crystal & space group & system & method & remark & largest shift of a host atom [Å] \\
\hline
SnOS & P2$_1$3 & neutral Cu interstitial, 24 atoms per supercell & PBEsol & - & 0.369 \\
vacancy-ordered double perovskite Cs2SnCl6 & Fm-3m & neutral H interstitial, 36-atom cell & PBE & - & 0.797 \\
CaMg$_2$Bi$_2$ & P-3m1 & neutral interstitial Bi, 30 atoms per supercell & PBEsol & - & 2.566 \\
InCu$_3$O$_2$ & R-3m & neutral interstitial O, 24 atoms per supercell & PBE & doubtful: the result may have an error that comes from the set-up or the analysis & 2.419 \\
GeSb$_2$Se$_4$ & R-3m & neutral interstitial Se, 28 atoms per supercell & PBEsol & - & 0.769 \\
PI3 & R-3 & neutral F interstitial, 32-atom cell & PBE+D3(BJ) & - & 1.058 \\
TaNbC & P3m1 & neutral O interstitial, 27-atom cell & PBEsol & - & 0.106 \\
rutile SnO$_2$ & P4$_2$/mnm & neutral H interstitial, 24 atoms per supercell & PBE & - & 0.333 \\
TiO$_2$ & P6$_2$22 & neutral interstitial O, 27 atoms per supercell & PBEsol & - & 0.351 \\
half-Heusler NbFeSb & - & neutral Cu interstitial, 24 atoms per supercell & PBEsol & - & 0.067 \\
Hf$_2$ReIr & Fm-3m & neutral O interstitial, 32 atoms per supercell & PBEsol & - & 0.376 \\
ordered GaSe$_{0.875}$S$_{0.125}$ & P3m1 & neutral H interstitial, 48 atoms per supercell & PBE+D3(BJ) & - & 0.499 \\